DFT results

| Formula | Space group | System | Theory | Result |
|---|---|---|---|---|
| MgSnN2 | I-42d | +1% uniaxial strain along [100] | PET-MAD-S 1.6 (machine-learned potential) | E_strained − E_unstrained 0.463 meV/atom; axial stress under uniaxial loading (tensile positive) 1.048 GPa |
| brownmillerite-type Sr₂In₂O₅ | - | uniaxial strain ∥ [001]: +2% | PET-OMAD-S (machine-learned potential) | E_strained − E_unstrained 2.379 meV/atom; axial stress under uniaxial loading (tensile positive) 2.519 GPa |
| BaIrRhO₆ | P312 | uniaxial strain ∥ [0001]: +0.5% | HISS+SOC | E_strained − E_unstrained 0.102 meV/atom; axial stress under uniaxial loading (tensile positive) 0.460 GPa |
| CdZn₃Se₃Te | Cm | uniaxial strain ∥ [001]: -1.5% | Stillinger-Weber (force field) | E_strained − E_unstrained 1.489 meV/atom; axial stress under uniaxial loading (tensile positive) -1.256 GPa |
| post-perovskite calcium tin oxide | - | uniaxial strain ∥ [100]: -2% | DFT (r2SCAN) | E_strained − E_unstrained 5.433 meV/atom; axial stress under uniaxial loading (tensile positive) -7.219 GPa |
| RbK₂InCl₄ | P2/m | (001)-plane biaxial strain: +1.5%, cell clamped out of plane | PET-OMat-S (machine-learned potential) | E_strained − E_unstrained 1.708 meV/atom; mean in-plane stress (negative in compression) 0.509 GPa |
| MgMoN2 | P63/mmc | +6.75% shear strain between [0001] and [11-20] | vdW-DF | E_strained − E_unstrained 22.67 meV/atom; τ_shear 10.53 GPa |
| Ge₅Si₃ | Cm | (010) plane strained biaxially by -2% | Tersoff (force field) | E_strained − E_unstrained 10.50 meV/atom; mean in-plane stress (negative in compression) -4.020 GPa |
| RuCoNiAl3 | P4mm | +2% biaxial strain in the (001) plane | PET-OMat-S (machine-learned potential) | E_strained − E_unstrained 8.823 meV/atom; mean in-plane stress (negative in compression) 5.636 GPa |
| PbTe | P63/mmc | -2.4% biaxial strain in the (11-20) plane | revTPSS | E_strained − E_unstrained 6.497 meV/atom; mean in-plane stress (negative in compression) -1.030 GPa |
| HfSnS₄ | P3m1 | (0001) plane strained biaxially by -0.75% | MACE-MPA-0+D3(BJ) (machine-learned potential) | E_strained − E_unstrained 1.406 meV/atom; mean in-plane stress (negative in compression) -1.399 GPa |
| α-beryllia | - | +1.8% shear deformation between [11-20] and [0001] | DFT (r2SCAN) | E_strained − E_unstrained 1.022 meV/atom; τ_shear 2.638 GPa |
| α-selenium(IV) oxide | - | +2.25% shear deformation between [110] and [001] | SevenNet-0+D3(BJ) (machine-learned potential) | E_strained − E_unstrained -0.528 meV/atom; τ_shear 0.076 GPa |
| bismuth oxyselenide | I4/mmm | (110)-plane biaxial strain: +3%, cell clamped out of plane | WC | E_strained − E_unstrained 18.55 meV/atom; mean in-plane stress (negative in compression) 5.160 GPa |
| coloradoite (mercuric telluride) | - | uniaxial strain ∥ [111]: +1% | DFT (LDA) | E_strained − E_unstrained 0.479 meV/atom; axial stress under uniaxial loading (tensile positive) 0.565 GPa |
| Pb3Sn3S4Se2 | P3m1 | +1% uniaxial strain along [0001] | N12 | E_strained − E_unstrained 0.096 meV/atom; axial stress under uniaxial loading (tensile positive) 0.328 GPa |
| Sn₂Ge₅Si | P3m1 | uniaxial strain ∥ [0001]: +1.5% | HISS | E_strained − E_unstrained 2.696 meV/atom; axial stress under uniaxial loading (tensile positive) 2.319 GPa |
| NbFe₂In | Fm-3m | (110) plane strained biaxially by +1% | MACE-MPA-0 (machine-learned potential) | E_strained − E_unstrained 2.706 meV/atom; mean in-plane stress (negative in compression) 2.835 GPa |
| ScGaAl₂N₄ | Cm | -3% uniaxial deformation along [001], cell otherwise fixed | DFT (r2SCAN) | E_strained − E_unstrained 10.51 meV/atom; axial stress under uniaxial loading (tensile positive) -9.425 GPa |
| Ga₂TeS | P6₃mc | (0001) plane strained biaxially by +2.4% | rVV10 | E_strained − E_unstrained 8.154 meV/atom; mean in-plane stress (negative in compression) 1.934 GPa |
| Sn₂PtSe₆ | P-31m | (0001) plane strained biaxially by +1.5% | DFT (LDA) | E_strained − E_unstrained 3.895 meV/atom; mean in-plane stress (negative in compression) 1.756 GPa |
| GeSiC₂ | R3m | +1.2% shear deformation between [1-100] and [0001] | PET-OMat-S (machine-learned potential) | E_strained − E_unstrained 0.533 meV/atom; τ_shear 1.246 GPa |
| FeSi-type ruthenium monosilicide | P2₁3 | uniaxial strain ∥ [110]: +0.5% | DFT (PBEsol) | E_strained − E_unstrained 0.300 meV/atom; axial stress under uniaxial loading (tensile positive) 1.495 GPa |
| aluminium nitride | - | uniaxial strain ∥ [0001]: +1% | MEAM (force field) | E_strained − E_unstrained 0.802 meV/atom; axial stress under uniaxial loading (tensile positive) 2.481 GPa |